Calculated properties

Na3ZrF7 in Cm / DFT (r2SCAN) / volume per atom 13.7 A^3/atom
Cr3Co3B4 in Amm2, No. 38 / DFT (r2SCAN) / average partial charge on chromium by Bader partitioning 0.98 e / average partial charge on cobalt by Bader partitioning -0.05 e / average partial charge on boron by Bader partitioning -0.70 e
half-Heusler VCoGe / hybrid DFT (HSE06) / computed bandgap 1.61 eV
Cs3Sr2PuO6 in C2/m / r2SCAN+U / closest Pu–O contact distance 2.18 Å / closest Sr–O contact distance 2.56 Å / closest Cs–O contact distance 3.00 Å